SrNiCo2O6 (C2/m), temperature: 300 / Boltzmann equation in r²SCAN+U / mean κ_lat at T = 300 K obtained by solving the phonon Boltzmann equation with r2SCAN force constants: 32.65 W/mK
Ca₃UO₆ (P2₁/c), temperature: 300 / Boltzmann equation in r²SCAN / mean κ_lat at T = 300 K obtained by solving the phonon Boltzmann equation with r2SCAN force constants: 1.70 W/mK / minimum principal component of κph(300 K) from the BTE at the r²SCAN level: 1.63 W/mK / κph anisotropy ratio (max/min, 300 K, r2SCAN-BTE): 1.12
CaBeAsF (P4/nmm) / Boltzmann equation in r²SCAN / mean κ_lat at T = 300 K obtained by solving the phonon Boltzmann equation with r2SCAN force constants: 9.88 W/mK
Dy₂MgO₂Cl₄ (R3̄m), temperature: 300 / Boltzmann equation in r²SCAN+rVV10 / mean κ_lat at T = 300 K obtained by solving the phonon Boltzmann equation with r2SCAN force constants: 8.95 W/mK / mean fractional phonon linewidth ⟨Γ/ω⟩ at T = 300 K from vdW-corrected r²SCAN: 1.7 % / relative coherence contribution to the lattice thermal conductivity at 300 K (BTE, r2SCAN): 2 %
LiThCuP₂ (P3̄m1), temperature: 300 / Boltzmann equation in r²SCAN / mean κ_lat at T = 300 K obtained by solving the phonon Boltzmann equation with r2SCAN force constants: 3.92 W/mK
irarsite (IrAsS) (P2₁3), temperature: 300 / Boltzmann equation in r²SCAN / mean κ_lat at T = 300 K obtained by solving the phonon Boltzmann equation with r2SCAN force constants: 35.59 W/mK
CsDySiS₄ (P2₁2₁2₁), temperature: 300 / Boltzmann equation in r²SCAN / mean κ_lat at T = 300 K obtained by solving the phonon Boltzmann equation with r2SCAN force constants: 0.83 W/mK / minimum principal component of κph(300 K) from the BTE at the r²SCAN level: 0.36 W/mK / κph anisotropy ratio (max/min, 300 K, r2SCAN-BTE): 3.41 / mean relative phonon linewidth at 300 K (r2SCAN): 2.4 % / off-diagonal share of κ_lat at 300 K with the r2SCAN meta-GGA: 13 %
Na₂Zn₂O₃ (C2/m), temperature: 300 / Boltzmann equation in r²SCAN / mean κ_lat at T = 300 K obtained by solving the phonon Boltzmann equation with r2SCAN force constants: 4.93 W/mK / relative coherence contribution to the lattice thermal conductivity at 300 K (BTE, r2SCAN): 6 %